Simulation summary

[HSEsol] In₂Sb₆Se₆Te₅S, 2D sheet (remark: doubtful: it includes the strain energy of another functional's geometry): enthalpy of mixing from the two-dimensional end members InSb₃Se₃Te₃ and InSb₃Se₃S₃ of the same structure type = 14.73 meV atom⁻¹